When an In atom (neighbours O at 2.05, 2.06, 2.08 and 2.11 Å; nearest metal Zn at 3.23 Å; 2.56 Å from the defect) at an O vacancy holding two H (charge +1; as two H on metals; the missing O was bonded to 2 In and 1 Ga; nearest metals Ga at 1.7 Å, In at 2.1 Å, Zn at 3.1 Å, In at 3.3 Å and Zn at 3.3 Å) in amorphous mixed oxide of indium, gallium and zinc in the atomic proportions 5:1:6 is calculated with r²SCAN (remark: a learned potential made the glass; the structure isn't a minimum in HSE06; this form is never the stable one in HSE06), the net s spin on the atom (in its PAW sphere) is -0.002 electrons, the net p spin on the atom (in its PAW sphere) is -0.002 electrons and the net d spin on the atom (in its PAW sphere) is 0.001 electrons.

We ran RPBE//r2SCAN+rVV10 on the reaction Si2H6(g) + Cl* → SiH3* + SiH3Cl(g) (exchange with a surface group; the two bonds swap partners) at a surface Si atom that is rebonded to a step on chlorine-covered silicon (001)-2×1 surface containing rebonded SB steps (slab model with a 4.73 nm² lateral cell) (remark: not checked against measurements; includes a rearrangement after desorption) and found that its overall barrier (largest rise from any state to a later one, desorption included) is 3.04 eV.

We ran PBE0-D3(BJ)//ωB97X-D3(BJ) on the gas-phase dissociative electron attachment e⁻ + ZnCl(hmds) → Zn(hmds) + Cl⁻ (hmds: bis(trimethylsilyl)amido) (remark: not checked against measurements) and found that its thermochemical threshold energy at 0 K is 1.06 eV.

We ran RPBE//rev-vdW-DF2 on the reaction Si3H8* → SiH3SiH2* + SiH3* on Si-terminated C54-TiSi2(111) precovered with 8.8 Si per nm² (slab area 1.36 × 10⁻¹⁴ cm² per cell) and found that its reverse activation barrier from the separately adsorbed products is 1.92 eV and its energy of the transition state relative to the gas-phase reactant is 1.39 eV.